Computed values

According to r2SCAN+rVV10, Tl4TiSe4 (thallium titanium selenide) (P21/c) has an electron occupation of the 6s subshell per thallium atom of 1.8, a DOS-weighted average of E − E_VBM over occupied Tl 6s states of -4.07 eV, an electron occupation of the 6p subshell per thallium atom of 1.0, an electron occupation of the 3d subshell per titanium atom of 2.7, a DOS-weighted average of E − E_VBM over occupied Ti 3d states of -1.51 eV and an electron occupation of the 4p subshell per selenium atom of 4.5. According to r²SCAN, intermetallic V2MnGa (Immm) has an electron occupation of the 4p subshell per gallium atom of 2.7 and an occupied Ga 4p band centre relative to E_F of -2.95 eV.